{"formula": "ordered GaP0.75As0.25", "sg": "Pmm2, #25", "xc": "HSE06 hybrid DFT", "computed E_g (direct) [eV]": 2.124}
{"formula": "CrWSb2", "sg": "P-3m1", "xc": "r2SCAN meta-GGA", "DOS at the Fermi level [states/eV per atom]": 0.653, "mean carrier speed at the Fermi energy [10⁵ m/s]": 3.351, "spin polarisation of the electronic states near the Fermi level [%]": 29.96, "largest local magnetic moment (spin contribution) [μ_B]": 3.394}
{"formula": "AlInO3", "sg": "C2/m, #12", "case": "at the lattice parameters of InGaO3", "xc": "DFT (PBE)", "⟨d_NN⟩ [angstrom]": 1.975, "Al-site bond length averaged over the 6 nearest neighbours [angstrom]": 2.033}
{"formula": "BaMoSb2", "sg": "I4/mmm", "xc": "DFT (PBEsol)", "remark": "doubtful", "density of states N(E) averaged over approximately E_F ± 0.2 eV [states/eV per atom]": 0.588}
{"formula": "TaNbP2", "sg": "Pmm2", "xc": "DFT-LDA", "density of states N(E) averaged over approximately E_F ± 0.2 eV [states/eV per atom]": 0.192, "mean carrier speed at the Fermi energy [10⁵ m/s]": 3.504}
{"formula": "Ge2SbInSe5", "sg": "P3m1, #156", "xc": "PET-OMAD-S (machine-learned potential)", "remark": "doubtful: it includes the strain energy of another functional's geometry", "ΔH_f [eV per atom]": -0.29}
{"formula": "Co6LiP4", "sg": "P-6m2, #187", "xc": "DFT-LDA", "density of states N(E) averaged over approximately E_F ± 0.4 eV [states/eV per atom]": 0.547}
{"formula": "PtSc5Sb3", "sg": "P6_3/mcm, #193", "xc": "DFT-LDA", "density of states N(E) averaged over approximately E_F ± 0.4 eV [states/eV per atom]": 0.943}